| Crystal | Space group | Case | Theory | Result |
|---|---|---|---|---|
| YNi4Ga2Al | R-3m | - | hybrid DFT (HSE06) | theoretical bandgap 0.00 eV |
| Ti2Ru2CoCuAl2 | P-4m2 | P-4m2 order with 100% unlike pairs | hybrid DFT (HSE06) | DOS within ~0.4 eV of EF 0.294 states/eV per atom |